Calculated properties

Compound, System, Functional, Remark, ¹⁷O quadrupole coupling constant (C_Q) [MHz]
amorphous In-Ga-O with In:Ga = 1:2, "O atom (bonded to 1 In and 2 Ga at 1.83 to 2.17 Å), undefected host, quenched structure no. 6", r2SCAN with semicore states, such values missed their lab check; a learned potential made the glass, -5.74